Relaxed structures from a DFT study of interstitial H near the interface of HfO2 on Ge(001)

They can include metastable forms and reference structures, such as a clean host or a free molecule. Learned potentials proposed many of the starting structures, and made any amorphous part.

A periodic cell (Ge88H5Hf37O86, charge -1), relaxed in r2SCAN:
216
Lattice="11.3521 0 0 0 11.3521 0 -0.0988 -0.4446 27.7928" pbc="T T T"
Ge 0.485 2.466 0.441
Ge 11.056 8.846 0.374
Ge 8.192 5.524 0.517
Ge 5.857 8.009 0.486
Ge 2.751 11.335 0.498
Ge 5.163 3.247 0.642
Ge 3.362 5.05 0.647
Ge 8.724 0.043 0.662
Ge 9.86 7.045 1.631
Ge 7.094 9.82 1.717
Ge 4.232 1.361 1.882
Ge 1.536 4.101 1.94
Ge 1.328 9.914 1.899
Ge 10.136 1.443 2.001
Ge 6.972 4.112 2.043
Ge 4.251 6.919 1.964
Ge 11.328 5.618 3.124
Ge 2.78 8.426 3.24
Ge 8.517 8.427 3.216
Ge 5.686 11.24 3.195
Ge 8.542 2.76 3.339
Ge 2.838 2.671 3.426
Ge 0.038 11.28 3.449
Ge 5.682 5.612 3.468
Ge 7.112 1.268 4.681
Ge 9.948 4.247 4.696
Ge 1.383 6.979 4.651
Ge 9.906 9.816 4.726
Ge 4.247 9.854 4.664
Ge 4.252 4.134 4.794
Ge 7.127 7.07 4.762
Ge 1.44 1.325 4.873
Ge 5.712 2.706 6.133
Ge 2.802 5.582 6.118
Ge -0.009 8.391 6.111
Ge 5.664 8.465 6.14
Ge 8.501 11.241 6.14
Ge -0.012 2.802 6.169
Ge 8.538 5.64 6.161
Ge 2.883 11.237 6.198
Ge 7.108 4.166 7.536
Ge 4.222 7.012 7.528
Ge 1.412 9.801 7.546
Ge 4.31 1.323 7.603
Ge 9.907 1.34 7.552
Ge 1.424 4.204 7.596
Ge 9.953 7.027 7.609
Ge 7.095 9.859 7.586
Ge -0.012 -0.109 8.938
Ge 5.649 5.582 8.932
Ge 5.713 -0.092 9.033
Ge 2.866 2.767 8.983
Ge 8.522 2.781 8.983
Ge 0.011 5.608 9.025
Ge 2.806 8.393 8.985
Ge 8.535 8.47 9.014
Ge 1.411 1.312 10.325
Ge 7.075 7.007 10.33
Ge 7.139 1.358 10.423
Ge 4.253 4.208 10.436
Ge 9.967 4.166 10.421
Ge 4.239 9.813 10.366
Ge 1.383 7.037 10.481
Ge 9.963 9.886 10.482
Ge 2.812 -0.101 11.73
Ge 8.535 5.661 11.748
Ge 0.034 2.681 11.802
Ge 5.697 2.758 11.814
Ge 5.635 8.37 11.763
Ge 8.61 0.032 11.899
Ge 2.751 5.566 11.877
Ge 0.012 8.476 11.975
Ge 4.157 1.362 13.128
Ge 7.287 4.088 13.142
Ge 7.07 9.901 13.061
Ge 4.201 6.961 13.249
Ge 1.328 4.125 13.288
Ge 9.908 7 13.345
Ge 1.494 9.944 13.347
Ge 10.089 1.359 13.45
Ge 5.901 5.629 14.322
Ge 5.509 -0.171 14.394
Ge 10.834 5.099 14.536
Ge 8.206 8.357 14.542
Ge 9.128 3.305 14.619
Ge 3.173 8.715 14.626
Ge 2.686 2.586 14.657
O 6.792 7.208 14.697
Ge 0.359 0.144 14.958
O 4.364 10.019 15.178
H 6.304 0.483 15.543
O 1.595 1.392 15.59
O 3.826 3.187 15.782
O 5.862 5.226 16.044
H 11.287 5.366 15.959
O 2.563 8.49 16.235
O 8.019 8.822 16.246
O 8.703 3.041 16.319
O 2.991 5.737 16.332
O 10.931 10.832 16.354
O 8.48 5.951 16.686
Hf 6.594 7.127 16.865
O -0.035 7.914 17.021
O 4.964 8.089 17.092
O 4.269 0.593 17.293
Hf 4.019 4.463 17.442
Hf 1.788 6.917 17.45
O 8.065 0.542 17.531
O 5.796 3.055 17.525
Hf 7.505 4.198 17.508
Hf 4.025 9.826 17.474
O 2.05 10.601 17.563
Hf 6.158 1.118 17.931
Hf 2.36 1.216 17.927
O 2.301 3.279 17.939
O 0.246 5.633 17.949
Hf 0.211 9.706 18.076
O 6.081 10.3 18.125
Hf 9.82 6.719 18.224
Hf 8.152 9.845 18.154
O 5.815 5.659 18.378
O 7.558 7.754 18.541
O 0.463 1.256 18.639
Hf 9.722 1.572 18.587
O 2.792 5.636 18.865
O 1.737 8.296 18.949
O 9.841 8.622 18.891
O 9.845 10.901 18.86
O 8.062 2.77 19.027
O 10.483 3.503 18.998
O 8.307 5.304 18.984
Hf 1 4.199 19.221
O 3.914 9.813 19.461
O 5.709 0.973 19.821
O 2.856 1.034 19.879
O 4.21 3.736 19.923
Hf 6.725 6.498 19.974
O 7.714 10.146 20.108
O 0.598 10.283 20.084
O 10.208 6.147 20.21
Hf 9.097 4.096 20.483
Hf 5.687 10.237 20.513
O 5.879 8.173 20.561
O 10.098 1.37 20.666
Hf 2.39 9.126 20.748
O 1.282 2.867 20.789
Hf 0.929 0.846 20.879
Hf 3.406 5.436 20.861
Hf 4.444 2.074 20.962
O 1.25 5.4 20.967
Hf 9.542 10.328 20.979
O 7.836 5.485 21.333
O 3.312 7.389 21.295
O 5.338 5.814 21.519
O 9.468 8.525 21.926
O 4.181 9.706 21.862
O 8.065 3.043 22.046
O 10.458 3.929 21.959
Hf 10.973 6.747 21.956
O 1.972 10.797 22.102
O 5.46 0.378 22.226
O 0.855 8.345 22.161
O 8.333 0.116 22.265
O 10.854 -0.226 22.411
O 3.192 1.741 22.512
O 5.336 3.175 22.522
Hf 5.007 7.857 22.542
Hf 1.046 3.88 22.59
O 3.066 4.443 22.586
Hf 6.761 4.543 22.73
Hf 9.623 1.831 22.754
O 6.701 9.198 22.752
Hf 3.636 -0.134 23.321
O 0.394 1.977 23.265
O 9.535 6.394 23.369
O 6.766 6.67 23.433
O 0.639 5.705 23.496
H 3.396 8.547 23.481
Hf 0.6 9.855 23.565
Hf 6.833 -0.181 23.706
Hf 8.321 8.134 23.663
Hf 3.891 3.202 24.035
O 8.931 0.881 24.525
O 9.554 3.263 24.463
O 4.661 7.189 24.461
O 10.294 9.035 24.491
O 1.84 3.669 24.649
O 2.304 10.226 24.586
O 4.996 10.33 24.552
O 6.485 1.63 24.749
O 7.401 4.439 24.681
O 7.883 9.791 24.908
O 3.169 1.464 24.98
O 4.906 4.578 25.024
O 0.059 -0.025 25.135
Hf 9.399 5.303 25.05
Hf 1.172 1.688 25.198
Hf 1.438 5.719 25.402
Hf 6.121 6.189 25.392
Hf 3.656 8.779 25.389
O 8.169 6.884 25.518
O 2.041 7.576 25.503
Hf 8.057 2.446 25.573
Hf 9.588 10.61 25.584
O 11.004 5.688 26.153
O -0.014 2.551 26.627
O 5.247 7.813 26.641
H 0.252 8.062 26.832
O 8.572 4.087 26.936
O 2.602 5.091 26.931
O 8.43 0.598 26.99
H 5.569 2.41 27.032
O 3.428 9.824 27.201
O 1.588 0.818 27.526
O 9.806 9.772 27.581
O 6.686 6.061 27.668

A periodic cell (Ge88H5Hf37O86, charge -1), relaxed in r2SCAN:
216
Lattice="11.3521 0 0 0 11.3521 0 -0.0988 -0.4446 27.7928" pbc="T T T"
Ge 3.283 5.018 0.413
Ge 11.123 8.788 0.432
Ge 0.335 2.438 0.477
Ge 8.199 5.537 0.54
Ge 5.932 7.977 0.5
Ge 5.123 3.252 0.579
Ge 2.675 0.097 0.653
Ge 8.816 11.286 0.697
Ge 9.856 7.051 1.678
Ge 7.109 9.813 1.734
Ge 1.484 4.145 1.838
Ge 4.176 6.897 1.81
Ge 4.226 1.437 1.933
Ge 6.937 4.096 2.002
Ge 1.318 9.914 1.967
Ge 10.097 1.402 2.086
Ge 11.325 5.624 3.127
Ge 2.802 8.414 3.22
Ge 8.515 8.439 3.248
Ge 5.681 11.26 3.19
Ge 8.497 2.763 3.346
Ge 2.791 2.752 3.401
Ge 5.622 5.626 3.38
Ge 0.035 11.275 3.514
Ge 1.387 6.992 4.643
Ge 7.091 1.278 4.695
Ge 9.937 4.249 4.684
Ge 7.087 7.059 4.723
Ge 4.254 9.854 4.651
Ge 4.229 4.176 4.771
Ge 9.896 9.82 4.763
Ge 1.448 1.362 4.87
Ge 8.497 -0.09 6.149
Ge 5.686 2.736 6.115
Ge 2.803 5.611 6.118
Ge 8.52 5.65 6.136
Ge -0.001 8.399 6.116
Ge 5.67 8.473 6.13
Ge 2.892 -0.093 6.181
Ge -0.017 2.818 6.167
Ge 7.098 4.184 7.523
Ge 4.226 7.032 7.523
Ge 1.419 9.823 7.536
Ge 4.313 1.344 7.596
Ge 9.911 1.359 7.55
Ge 1.426 4.223 7.584
Ge 9.945 7.035 7.595
Ge 7.104 9.869 7.577
Ge -0.006 -0.09 8.933
Ge 5.655 5.607 8.93
Ge 5.734 -0.069 9.011
Ge 2.869 2.792 8.975
Ge 8.524 2.805 8.966
Ge 0.018 5.627 9.009
Ge 2.82 8.418 8.972
Ge 8.544 8.488 9.009
Ge 1.422 1.333 10.311
Ge 7.082 7.036 10.332
Ge 4.274 9.829 10.334
Ge 7.161 1.376 10.41
Ge 4.261 4.234 10.434
Ge 9.975 4.188 10.4
Ge 1.399 7.055 10.462
Ge 9.973 9.903 10.481
Ge 2.858 -0.085 11.676
Ge 8.558 5.692 11.732
Ge 0.04 2.707 11.779
Ge 5.719 2.778 11.793
Ge 5.647 8.405 11.774
Ge 8.621 0.053 11.903
Ge 2.768 5.603 11.882
Ge 0.045 8.497 11.958
Ge 4.194 1.36 13.086
Ge 7.305 4.118 13.112
Ge 7.071 9.942 13.088
Ge 1.337 4.144 13.265
Ge 4.202 7.016 13.276
Ge 9.94 7.025 13.331
Ge 1.566 9.962 13.284
Ge 10.117 1.383 13.44
Ge 5.93 5.676 14.287
Ge 5.508 -0.137 14.442
Ge 10.85 5.116 14.525
Ge 8.252 8.397 14.533
Ge 2.731 2.601 14.579
Ge 9.134 3.329 14.593
O 6.839 7.243 14.7
Ge 3.184 8.768 14.693
Ge 0.468 0.162 14.859
O 4.355 10.08 15.262
O 1.704 1.378 15.525
H 6.282 0.562 15.567
O 3.907 3.288 15.614
H -0.054 5.388 15.948
O 5.894 5.274 16.013
O 2.961 5.771 16.218
O 11.128 10.65 16.177
O 8.659 3.072 16.274
O 2.536 8.507 16.278
O 8.092 8.843 16.254
O 8.507 5.975 16.712
Hf 6.65 7.162 16.858
O 11.283 7.851 17.077
O 5.027 8.151 17.123
Hf 4.058 4.516 17.306
O 4.322 0.665 17.437
O 5.766 3.087 17.497
Hf 7.479 4.21 17.473
Hf 1.82 6.868 17.451
O 8.085 0.585 17.55
Hf 4.119 9.877 17.615
O 2.119 10.638 17.627
O 2.441 3.296 17.867
Hf 2.382 1.238 17.967
O 0.268 5.581 18.001
Hf 0.309 9.67 17.965
Hf 6.226 1.208 18.104
Hf 8.148 9.893 18.133
O 6.164 10.377 18.07
O 0.396 1.639 18.275
O 5.816 5.693 18.331
Hf 9.841 6.716 18.278
Hf 9.71 1.557 18.611
O 7.644 7.778 18.554
O 9.983 10.853 18.576
O 2.954 5.692 18.765
O 1.856 8.335 18.903
O 7.921 2.721 19.002
O 10.289 3.524 19.023
O 8.231 5.3 18.988
Hf 0.883 3.935 19.077
O 10.011 8.597 19.12
O 4.089 9.858 19.627
O 2.772 0.992 19.931
O 5.742 0.914 19.991
O 4.184 3.654 20.04
Hf 6.719 6.478 19.951
O 0.638 10.392 20.019
O 7.881 10.253 20.137
O 10.107 6.07 20.225
Hf 8.939 4.096 20.506
O 10.06 1.173 20.644
O 5.977 8.193 20.591
O 1.148 2.752 20.73
Hf 2.448 9.125 20.731
Hf 9.865 10.071 20.738
O 1.213 5.22 20.765
Hf 3.31 5.38 20.762
Hf 5.868 10.259 20.823
Hf 4.347 1.987 21.037
Hf 0.934 0.78 21.169
O 3.264 7.342 21.304
O 7.719 5.474 21.38
O 5.266 5.775 21.475
O 10.328 3.838 21.907
Hf 10.86 6.741 21.913
O 0.771 8.311 21.865
O 9.391 8.432 21.869
O 7.901 3.059 22.046
O 4.134 9.546 22.096
O 1.959 10.679 22.204
O 5.284 0.354 22.384
Hf 5.032 7.744 22.424
O 10.81 10.826 22.363
O 2.981 1.701 22.51
Hf 0.912 3.837 22.475
O 8.116 0.346 22.561
O 2.943 4.435 22.553
Hf 9.435 1.797 22.709
O 5.193 3.052 22.671
O 6.666 9.337 22.724
Hf 6.603 4.493 22.792
O 0.292 1.815 23.07
O 0.592 5.677 23.317
O 9.453 6.428 23.359
O 6.682 6.789 23.363
Hf 3.552 -0.159 23.475
Hf 8.298 8.231 23.632
Hf 0.636 9.52 23.576
Hf 6.705 -0.121 23.921
Hf 3.641 3.277 24.029
O 9.55 3.405 24.435
O 4.512 7.483 24.363
H 0.903 7.708 24.378
O 10.175 8.975 24.432
O 2.485 9.659 24.404
O 1.556 3.608 24.525
O 9.621 0.977 24.677
O 7.327 4.668 24.667
O 4.816 4.754 24.725
O 4.937 10.508 24.787
O 2.855 1.368 24.944
O 7.923 9.929 24.933
O 6.983 1.615 24.984
Hf 9.296 5.401 25.04
O 0.363 -0.355 25.133
Hf 0.852 1.644 25.062
Hf 1.394 5.907 25.261
Hf 6.063 6.329 25.268
O 8.078 7.042 25.468
Hf 9.739 10.537 25.585
Hf 8.583 2.329 25.828
Hf 3.68 8.799 25.752
O 11.009 5.777 26.052
O 2.407 7.374 26.223
O 10.956 2.29 26.646
O 2.556 4.688 26.605
O 5.406 7.902 26.642
O 8.661 4.154 26.949
H 0.363 7.987 26.923
O 8.602 0.5 27.037
H 5.539 2.34 27
O 3.444 10.005 27.35
O 1.476 0.841 27.627
O 6.712 6.045 27.637
O 9.891 9.693 27.602

A periodic cell (Ge88H5Hf37O86, net moment 1 μB), relaxed in r2SCAN:
216
Lattice="11.3521 0 0 0 11.3521 0 -0.0988 -0.4446 27.7928" pbc="T T T"
Ge 3.292 5.014 0.397
Ge 11.125 8.789 0.424
Ge 0.334 2.438 0.474
Ge 8.203 5.539 0.54
Ge 5.935 7.979 0.499
Ge 5.13 3.25 0.57
Ge 2.675 0.097 0.651
Ge 8.815 11.287 0.696
Ge 9.858 7.055 1.671
Ge 7.109 9.815 1.731
Ge 1.488 4.149 1.824
Ge 4.174 6.898 1.8
Ge 4.228 1.44 1.926
Ge 6.938 4.098 1.996
Ge 1.316 9.916 1.962
Ge 10.098 1.404 2.083
Ge 11.327 5.626 3.115
Ge 2.801 8.415 3.209
Ge 8.517 8.441 3.241
Ge 5.681 11.263 3.182
Ge 8.497 2.764 3.339
Ge 2.791 2.757 3.39
Ge 5.62 5.628 3.37
Ge 0.035 11.277 3.509
Ge 1.387 6.994 4.63
Ge 4.253 9.855 4.638
Ge 7.091 1.281 4.685
Ge 9.938 4.251 4.67
Ge 7.087 7.06 4.71
Ge 4.227 4.18 4.761
Ge 9.895 9.823 4.753
Ge 1.45 1.365 4.858
Ge 8.495 -0.087 6.142
Ge 5.686 2.74 6.106
Ge 2.8 5.616 6.11
Ge 8.52 5.651 6.126
Ge -0.001 8.4 6.107
Ge 5.669 8.475 6.12
Ge 2.893 -0.092 6.172
Ge -0.017 2.821 6.157
Ge 9.91 1.362 7.535
Ge 7.097 4.187 7.51
Ge 4.228 7.035 7.51
Ge 1.418 9.825 7.522
Ge 4.311 1.348 7.581
Ge 1.423 4.226 7.57
Ge 9.942 7.037 7.579
Ge 7.101 9.869 7.563
Ge -0.008 -0.089 8.927
Ge 5.656 5.611 8.928
Ge 5.733 -0.063 9.003
Ge 2.867 2.795 8.967
Ge 8.525 2.807 8.961
Ge 0.015 5.63 9.004
Ge 2.819 8.421 8.969
Ge 8.54 8.488 9.004
Ge 1.418 1.337 10.295
Ge 7.083 7.036 10.325
Ge 4.279 9.831 10.32
Ge 7.162 1.376 10.396
Ge 4.26 4.235 10.419
Ge 9.969 4.192 10.388
Ge 1.399 7.054 10.449
Ge 9.971 9.901 10.466
Ge 2.854 -0.08 11.679
Ge 8.555 5.693 11.744
Ge 0.039 2.709 11.78
Ge 5.717 2.779 11.789
Ge 5.649 8.414 11.778
Ge 8.616 0.047 11.903
Ge 2.769 5.604 11.883
Ge 0.041 8.494 11.954
Ge 4.2 1.362 13.077
Ge 7.297 4.113 13.105
Ge 7.066 9.946 13.091
Ge 1.333 4.15 13.257
Ge 4.2 7.027 13.262
Ge 9.945 7.025 13.332
Ge 1.557 9.958 13.264
Ge 10.106 1.387 13.422
Ge 5.925 5.681 14.299
Ge 5.504 -0.13 14.454
Ge 10.857 5.122 14.544
Ge 8.251 8.396 14.543
Ge 2.732 2.604 14.582
Ge 9.129 3.336 14.605
O 6.849 7.233 14.698
Ge 3.18 8.773 14.707
Ge 0.468 0.165 14.869
O 4.341 10.092 15.254
O 1.706 1.376 15.507
H 6.28 0.567 15.576
O 3.912 3.301 15.598
O 5.887 5.275 16.015
H -0.046 5.386 15.97
O 2.959 5.768 16.221
O 11.132 10.634 16.166
O 8.644 3.069 16.27
O 2.518 8.504 16.274
O 8.096 8.841 16.255
O 8.506 5.969 16.715
Hf 6.65 7.161 16.87
O 11.283 7.848 17.086
O 5.026 8.161 17.095
Hf 4.057 4.517 17.318
O 4.321 0.672 17.447
O 5.761 3.09 17.497
Hf 7.475 4.21 17.489
Hf 1.82 6.862 17.459
O 8.089 0.59 17.56
Hf 4.129 9.884 17.633
O 2.123 10.64 17.625
O 2.444 3.292 17.864
Hf 2.387 1.234 17.999
O 0.27 5.574 17.999
Hf 0.316 9.664 17.978
O 6.168 10.386 18.044
Hf 6.23 1.213 18.119
Hf 8.15 9.896 18.138
O 0.394 1.645 18.264
O 5.819 5.697 18.331
Hf 9.842 6.714 18.288
Hf 9.711 1.553 18.624
O 7.64 7.781 18.558
O 9.991 10.849 18.567
O 2.967 5.697 18.764
O 1.861 8.338 18.905
O 7.912 2.722 19.003
O 10.279 3.522 19.026
O 8.229 5.304 18.997
Hf 0.875 3.921 19.077
O 10.014 8.594 19.13
O 4.101 9.852 19.635
O 2.775 0.979 19.949
O 5.743 0.904 20.002
O 4.183 3.645 20.04
Hf 6.719 6.478 19.966
O 0.639 10.391 20.025
O 7.881 10.254 20.136
O 10.111 6.067 20.23
Hf 8.935 4.097 20.517
O 10.055 1.163 20.648
O 5.982 8.192 20.605
O 1.14 2.739 20.728
Hf 2.453 9.121 20.742
Hf 9.867 10.068 20.744
O 1.219 5.204 20.756
Hf 3.312 5.373 20.765
Hf 5.877 10.259 20.854
Hf 4.351 1.983 21.052
Hf 0.933 0.772 21.191
O 3.263 7.336 21.308
O 7.72 5.476 21.392
O 5.267 5.772 21.478
O 10.326 3.828 21.908
Hf 10.855 6.747 21.919
O 0.772 8.312 21.868
O 9.389 8.433 21.875
O 7.897 3.058 22.051
O 4.133 9.541 22.106
O 1.961 10.672 22.216
O 5.28 0.353 22.4
Hf 5.027 7.738 22.433
O 10.81 10.822 22.369
O 2.975 1.701 22.517
Hf 0.912 3.833 22.472
O 8.106 0.344 22.564
O 2.943 4.433 22.556
Hf 9.428 1.795 22.713
O 5.192 3.047 22.677
O 6.665 9.339 22.734
Hf 6.599 4.492 22.804
O 0.289 1.812 23.074
O 0.589 5.674 23.312
O 9.452 6.43 23.364
O 6.682 6.79 23.37
Hf 3.55 -0.159 23.492
Hf 8.297 8.231 23.642
Hf 0.637 9.517 23.584
Hf 6.704 -0.119 23.938
Hf 3.639 3.279 24.036
O 9.552 3.404 24.437
O 4.506 7.476 24.371
H 0.91 7.701 24.375
O 10.178 8.972 24.439
O 2.483 9.658 24.418
O 1.552 3.608 24.523
O 9.611 0.976 24.678
O 7.334 4.666 24.676
O 4.83 4.754 24.711
O 4.937 10.505 24.798
O 7.923 9.927 24.942
O 2.856 1.37 24.953
O 6.975 1.619 24.993
Hf 9.301 5.399 25.042
O 0.362 -0.352 25.134
Hf 0.853 1.647 25.064
Hf 1.397 5.905 25.255
Hf 6.068 6.328 25.273
O 8.082 7.041 25.474
Hf 9.74 10.538 25.587
Hf 8.58 2.333 25.829
Hf 3.677 8.792 25.759
O 11.017 5.772 26.055
O 2.403 7.368 26.234
O 10.954 2.289 26.646
O 2.581 4.678 26.584
O 5.411 7.905 26.642
H 0.367 7.989 26.917
O 8.601 0.502 27.04
H 5.548 2.34 26.992
O 8.668 4.155 26.955
O 3.45 9.996 27.362
O 1.476 0.842 27.626
O 6.712 6.045 27.642
O 9.891 9.694 27.605

A periodic cell (Ge88H5Hf37O86, net moment 1 μB), relaxed in r2SCAN:
216
Lattice="11.3521 0 0 0 11.3521 0 -0.0988 -0.4446 27.7928" pbc="T T T"
Ge 0.294 2.391 0.46
Ge 8.08 5.456 0.518
Ge 5.833 7.902 0.493
Ge 2.583 0.012 0.606
Ge 5.047 3.163 0.607
Ge 3.26 4.936 0.634
Ge 10.988 8.692 0.556
Ge 8.769 11.215 0.693
Ge 9.726 6.935 1.737
Ge 7.044 9.731 1.725
Ge 4.159 1.322 1.919
Ge 1.41 4.04 1.92
Ge 4.162 6.831 1.92
Ge 6.862 4.017 2.017
Ge 1.265 9.84 1.981
Ge 10.052 1.346 2.072
Ge 11.26 5.556 3.167
Ge 5.635 11.185 3.196
Ge 8.458 2.709 3.339
Ge 2.759 8.363 3.253
Ge 8.431 8.374 3.279
Ge 2.743 2.637 3.431
Ge 5.609 5.557 3.44
Ge 11.334 11.221 3.517
Ge 7.046 1.224 4.694
Ge 9.878 4.181 4.708
Ge 1.332 6.937 4.662
Ge 4.207 9.798 4.674
Ge 4.179 4.102 4.786
Ge 7.042 7.004 4.781
Ge 9.841 9.765 4.768
Ge 1.393 1.281 4.906
Ge 5.659 2.687 6.126
Ge 2.765 5.562 6.126
Ge 11.315 8.364 6.124
Ge 11.297 2.771 6.183
Ge 8.497 5.605 6.163
Ge 5.625 8.435 6.157
Ge 2.865 11.209 6.203
Ge 8.457 11.224 6.155
Ge 7.065 4.146 7.538
Ge 4.185 6.991 7.541
Ge 4.281 1.305 7.607
Ge 9.872 1.318 7.567
Ge 1.389 4.182 7.597
Ge 9.92 6.999 7.609
Ge 1.386 9.784 7.55
Ge 7.065 9.835 7.593
Ge -0.019 -0.109 8.938
Ge 5.638 5.587 8.937
Ge 5.709 -0.087 9.024
Ge 2.862 2.778 8.976
Ge 8.502 2.783 8.98
Ge 0.003 5.608 9.018
Ge 2.792 8.393 8.989
Ge 8.534 8.472 9.009
Ge 1.41 1.322 10.309
Ge 7.07 7.02 10.33
Ge 7.13 1.363 10.422
Ge 4.249 4.217 10.44
Ge 9.959 4.172 10.409
Ge 4.24 9.822 10.352
Ge 1.373 7.04 10.478
Ge 9.963 9.886 10.482
Ge 2.836 -0.072 11.702
Ge 8.549 5.687 11.734
Ge 0.048 2.707 11.776
Ge 5.713 2.783 11.811
Ge 5.649 8.41 11.759
Ge 8.624 0.057 11.882
Ge 2.773 5.607 11.871
Ge 0.04 8.506 11.967
Ge 4.179 1.378 13.114
Ge 7.31 4.112 13.137
Ge 7.07 9.961 13.066
Ge 1.347 4.156 13.254
Ge 4.209 7.022 13.252
Ge 9.927 7.033 13.32
Ge 1.541 9.983 13.325
Ge 10.107 1.391 13.422
Ge 5.935 5.691 14.279
Ge 5.54 -0.103 14.431
Ge 10.861 5.133 14.496
Ge 8.247 8.425 14.515
Ge 2.716 2.628 14.614
Ge 9.168 3.333 14.595
Ge 3.235 8.813 14.642
O 6.82 7.275 14.701
Ge 0.426 0.216 14.881
O 4.422 10.091 15.279
H 6.318 0.584 15.57
O 1.655 1.439 15.596
O 3.848 3.214 15.768
H -0.024 5.407 15.91
O 5.902 5.277 16.017
O 2.609 8.553 16.249
O 8.767 3.064 16.317
O 3.047 5.802 16.267
O 8.066 8.878 16.251
O 11.033 10.866 16.283
O 8.51 6 16.658
Hf 6.639 7.175 16.831
O -0.025 7.978 17.026
O 5.032 8.154 17.19
O 4.34 0.653 17.417
Hf 7.534 4.231 17.426
Hf 4.067 4.514 17.357
Hf 1.859 6.963 17.396
O 8.073 0.581 17.505
O 5.819 3.102 17.501
Hf 4.081 9.874 17.571
O 2.125 10.668 17.584
Hf 2.405 1.294 17.886
O 2.328 3.345 17.91
O 0.294 5.693 17.876
Hf 6.227 1.214 18.039
Hf 0.296 9.781 17.959
Hf 8.149 9.91 18.112
Hf 9.864 6.779 18.164
O 6.152 10.363 18.239
O 5.845 5.703 18.344
Hf 9.727 1.611 18.542
O 7.676 7.781 18.514
O 0.494 1.295 18.642
O 9.914 10.917 18.694
O 2.856 5.677 18.804
O 10.483 3.546 18.905
O 8.319 5.303 18.936
O 1.911 8.365 18.874
O 8.039 2.766 18.972
O 9.966 8.646 19.032
Hf 0.998 4.258 19.136
O 4.023 9.929 19.6
O 2.85 1.116 19.876
O 4.245 3.735 19.94
Hf 6.803 6.506 19.904
O 5.799 1.002 19.951
O 0.608 10.291 20.011
O 10.247 6.145 20.082
O 7.884 10.223 20.157
Hf 9.135 4.139 20.417
O 5.987 8.218 20.518
O 10.066 1.504 20.636
O 1.217 2.928 20.732
Hf 2.44 9.135 20.703
Hf 9.817 9.965 20.711
Hf 5.83 10.284 20.654
Hf 0.892 0.918 20.817
Hf 3.411 5.439 20.788
O 1.308 5.425 20.881
Hf 4.422 2.084 20.967
O 7.885 5.539 21.305
O 3.349 7.387 21.265
O 5.377 5.803 21.434
O 10.49 4.351 21.918
Hf 10.9 6.621 21.915
O 9.424 8.35 21.852
O 8.102 3.123 21.976
O 0.801 8.297 21.969
O 4.153 9.589 22.044
O 1.932 10.847 22.042
O 5.344 0.365 22.325
O 10.747 10.972 22.258
Hf 5.117 7.789 22.375
O 8.139 0.326 22.506
O 3.128 1.784 22.485
Hf 1.002 3.924 22.504
O 3.038 4.447 22.547
O 5.323 3.149 22.623
Hf 9.471 1.732 22.687
Hf 6.776 4.544 22.682
O 6.69 9.277 22.732
O 0.305 1.944 23.071
Hf 3.551 -0.103 23.304
O 0.787 5.818 23.446
O 9.52 6.386 23.434
O 6.701 6.756 23.354
Hf 0.588 9.744 23.387
Hf 8.332 8.147 23.649
Hf 6.753 -0.176 23.827
Hf 3.759 3.244 23.996
O 2.458 9.69 24.214
O 4.503 7.477 24.307
O 9.482 3.353 24.403
O 10.335 8.921 24.403
O 1.665 3.628 24.584
O 7.246 4.649 24.622
O 9.62 0.9 24.66
O 4.917 10.488 24.725
O 2.882 1.353 24.878
O 6.97 1.529 24.945
O 4.682 4.735 24.943
O 8.011 9.875 24.868
Hf 0.883 1.636 25.049
O 0.386 -0.332 25.089
Hf 9.218 5.326 25.085
Hf 5.988 6.279 25.273
Hf 1.38 5.593 25.373
O 8.052 7.008 25.474
Hf 3.801 8.981 25.537
Hf 9.787 10.472 25.598
Hf 8.566 2.232 25.81
O 2.146 7.508 25.807
O 10.962 5.609 26.069
H 1.539 7.952 26.416
O 10.965 2.29 26.604
O 5.226 7.831 26.64
O 8.562 4.073 26.916
O 2.469 4.862 26.886
O 8.615 0.418 27.003
H 5.428 2.333 26.992
H 0.075 7.739 27.018
O 3.208 9.893 27.201
O 1.426 0.792 27.578
O 6.623 5.994 27.565
O 9.859 9.617 27.599
